With RPBE//r2SCAN+rVV10, we obtain for a neutral Sb atom on As's site in clean GaAs(001)-c(4×4)β, strained by +3.0% in its plane (1.35 nm² cell) (remark: r2SCAN+rVV10 missed its lab check) a ΔE_seg from layer 8 to the top layer (negative values favour segregation) of -0.66 eV, a segregation energy from the eighth atomic layer to the second atomic layer (a fourfold site next to two anions) (negative if favourable) of -0.31 eV, a segregation energy from the eighth atomic layer to the second atomic layer (a threefold site next to one anion) (negative if favourable) of -0.39 eV, an energy of the substituent in layer 4 relative to layer 8 (negative if favourable) of -0.17 eV and an energy of the substituent in layer 6 relative to layer 8 (negative if favourable) of 0.02 eV.